[DFT (r2SCAN)] AgCO2 (space group P21/c), (11-2) surface: E_surf = 0.53 J/m^2
[r2SCAN+U] hexagonal Mg2Mo3O8 (space group #186), (11-20) slab: E_surf = 1.49 J/m^2
[DFT (r2SCAN)] orthorhombic Cr2B (dichromium boride) (space group #70), (133) slab: E_surf = 3.16 J/m^2
[DFT (r2SCAN)] tetragonal AlSbO4 (aluminium antimonate) (space group #113), (210) slab (remark: may be polar): E_surf = 1.67 J/m^2
[DFT-PBEsol] tetragonal Be2BPN4 (space group #82), (101) slab (remark: may be polar): E_surf = 3.11 J/m^2
[DFT (r2SCAN)] FeIrSi (space group Pnma), (210) surface: E_surf = 1.95 J/m^2
[DFT (r2SCAN)] BiBO3 (space group R-3), (21-31) surface (remark: perhaps lowered by a distortion): E_surf = 0.20 J/m^2
[DFT (r2SCAN)] tetragonal Zr7AgGa2 (space group #123), (115) slab: E_surf = 1.72 J/m^2